| Compound | Symmetry | System | Method | Remark | Result |
|---|---|---|---|---|---|
| WC-type TaC | - | - | r²SCAN | - | density of states N(E) averaged over approximately EF ± 0.2 eV 0.788 states/eV per atom; mean carrier speed at the Fermi energy 3.827 10⁵ m/s |
| ilmenite CoMnO3 | - | -3% uniaxial deformation along [0001] | GGA-PBEsol | - | density of states N(E) averaged over approximately EF ± 0.2 eV 0.609 states/eV per atom; maximum site-projected spin moment 2.534 μ_B; E_strained − E_unstrained 5.638 meV atom⁻¹; uniaxial stress (tension positive) -6.125 GPa |
| tetragonal Cu1 Mg1 O2 | P4mm, #99 | - | LAK | - | density of states N(E) averaged over approximately EF ± 0.2 eV 0.174 states/eV per atom; mean carrier speed at the Fermi energy 6.517 10⁵ m/s |
| tetragonal As2 Eu1 Ni1 Pd1 | P4/nmm, #129 | in the unit cell of EuPdPtAs2 | WC | doubtful | density of states N(E) averaged over approximately EF ± 0.2 eV 1.045 states/eV per atom; near-EF spin polarization 45.63 % |
| trigonal Al1 B2 Ga1 N4 | P3m1, #156 | at 4 gigapascals | GGA-PBEsol | - | density of states N(E) averaged over approximately EF ± 0.2 eV 0.357 states/eV per atom |
| MgCdSn2Se4 | Cmmm | +0.8% uniaxial strain along [001] | PBE+D3(BJ) | - | density of states N(E) averaged over approximately EF ± 0.2 eV 0.144 states/eV per atom |
| orthorhombic C1 Cr1 S1 | Pmn2_1, #31 | -1.5% uniaxial deformation along [001] | r²SCAN | - | density of states N(E) averaged over approximately EF ± 0.2 eV 0.586 states/eV per atom |
| Mn2PAs | Pmn21 | -3% biaxial strain in the (001) plane | GGA-PBEsol | doubtful: the average over energy may be far from the value at the Fermi level itself, and can even change the other way | density of states N(E) averaged over approximately EF ± 0.2 eV 0.532 states/eV per atom |
| ZrMoN2 | P-6m2 | - | GGA-PBEsol | - | density of states N(E) averaged over approximately EF ± 0.2 eV 0.273 states/eV per atom; mean carrier speed at the Fermi energy 2.389 10⁵ m/s |
| trigonal Hf1 N4 Nb2 Ta1 | P3m1, #156 | - | rev-vdW-DF2 | - | density of states N(E) averaged over approximately EF ± 0.2 eV 0.266 states/eV per atom |
| tetragonal Ag2 Ni1 Sn1 | P4/nmm, #129 | under biaxial strain of +2% in the (110) plane | vdW-DF2 | - | density of states N(E) averaged over approximately EF ± 0.2 eV 0.477 states/eV per atom |
| orthorhombic Al2 Ge2 La1 Rb1 | Pmm2, #25 | - | DFT-LDA | - | density of states N(E) averaged over approximately EF ± 0.2 eV 0.500 states/eV per atom |
| trigonal As1 Ga1 In1 Sb1 | P3m1, #156 | under biaxial strain of +0.8% in the (10-10) plane | RPBE | - | density of states N(E) averaged over approximately EF ± 0.2 eV 0.087 states/eV per atom |
| RuPt | P-6m2 | at 8 GPa | SCAN | - | density of states N(E) averaged over approximately EF ± 0.2 eV 1.272 states/eV per atom; mean carrier speed at the Fermi energy 3.848 10⁵ m/s |
| Ga2TeS | R-3m | - | GGA-PBEsol | - | density of states N(E) averaged over approximately EF ± 0.2 eV 0.421 states/eV per atom; mean carrier speed at the Fermi energy 8.536 10⁵ m/s |
| rhombohedral ordered Ge0.75Sn0.25 | R3m, #160 | - | r2SCAN+rVV10 | - | density of states N(E) averaged over approximately EF ± 0.2 eV 0.048 states/eV per atom |
| rhombohedral Sb | R-3m, #166 | shear strain of +2.25% between the [0001] and [1-100] directions | PBEsol+D3 | doubtful: the k-mesh, or the interpolation on it, may be too coarse | density of states N(E) averaged over approximately EF ± 0.2 eV 0.092 states/eV per atom |
| rhombohedral Ga2 N1 P1 | R3m, #160 | - | SCAN | - | density of states N(E) averaged over approximately EF ± 0.2 eV 0.063 states/eV per atom |
| tetragonal Co1 Mn1 Pd3 Pt3 | P-4m2, #115 | - | PW91 | - | density of states N(E) averaged over approximately EF ± 0.2 eV 1.192 states/eV per atom; near-EF spin polarization -26.83 %; maximum site-projected spin moment 3.728 μ_B |
| tetragonal Mn1 O6 Sr2 Ti1 | P4/mmm, #123 | - | GGA-PBEsol | doubtful | density of states N(E) averaged over approximately EF ± 0.2 eV 0.050 states/eV per atom; near-EF spin polarization 99.91 %; maximum site-projected spin moment 2.314 μ_B |
| MoReS4 | Pm | +1% uniaxial strain along [100] | PBE+D3(BJ) | - | density of states N(E) averaged over approximately EF ± 0.2 eV 0.471 states/eV per atom; E_strained − E_unstrained 0.686 meV atom⁻¹; uniaxial stress (tension positive) 1.411 GPa |
| tetragonal Al2 Nb1 Ni1 | I-4m2, #119 | shear strain of +3% between the [110] and [001] directions | r²SCAN | - | density of states N(E) averaged over approximately EF ± 0.2 eV 0.816 states/eV per atom; mean carrier speed at the Fermi energy 3.078 10⁵ m/s; E_strained − E_unstrained 1.952 meV atom⁻¹; tangential stress 1.479 GPa |
| monoclinic Re1 Se4 Ta1 | P2/m, #10 | - | DFT-LDA | - | density of states N(E) averaged over approximately EF ± 0.2 eV 0.333 states/eV per atom |
| tetragonal Co1 Cu1 | P4/nmm, #129 | - | GGA-PBE | - | density of states N(E) averaged over approximately EF ± 0.2 eV 0.911 states/eV per atom; mean carrier speed at the Fermi energy 3.166 10⁵ m/s; near-EF spin polarization -58.51 %; maximum site-projected spin moment 1.510 μ_B |
| rhombohedral ordered Sn0.3Si0.7 | R3m, #160 | under biaxial strain of +0.75% in the (0001) plane | TPSS | - | density of states N(E) averaged over approximately EF ± 0.2 eV 0.044 states/eV per atom |
| tetragonal Cu2 Ni1 Pb1 S4 | I-4, #82 | - | revTPSS | - | density of states N(E) averaged over approximately EF ± 0.2 eV 0.635 states/eV per atom |
| cubic V | Im-3m, #229 | - | WC | - | density of states N(E) averaged over approximately EF ± 0.2 eV 1.710 states/eV per atom; mean carrier speed at the Fermi energy 4.090 10⁵ m/s |
| trigonal S2 Ti1 | P-3m1, #164 | under biaxial strain of -3% in the (0001) plane | GFN1-xTB (tight binding) | doubtful: it relaxed to a cell whose proportions differ from the given one's by over 8% | density of states N(E) averaged over approximately EF ± 0.2 eV 0.263 states/eV per atom; mean carrier speed at the Fermi energy 1.101 10⁵ m/s; E_strained − E_unstrained 12.03 meV atom⁻¹; mean biaxial stress (tension positive) -4.202 GPa |
| rhombohedral ordered In0.5Ga0.5P | R-3m, #166 | - | DFT-LDA | - | density of states N(E) averaged over approximately EF ± 0.2 eV 0.551 states/eV per atom; mean carrier speed at the Fermi energy 7.203 10⁵ m/s |
| hexagonal Nb1 Se4 W1 | P-6m2, #187 | - | r²SCAN | - | density of states N(E) averaged over approximately EF ± 0.2 eV 0.465 states/eV per atom |
| Pt5SnSi | P4/mmm | - | DFT-LDA | - | density of states N(E) averaged over approximately EF ± 0.2 eV 0.150 states/eV per atom |
| orthorhombic C1 Ge2 Si1 | Pmm2, #25 | at 12 gigapascals | GGA-PBEsol | - | density of states N(E) averaged over approximately EF ± 0.2 eV 0.136 states/eV per atom |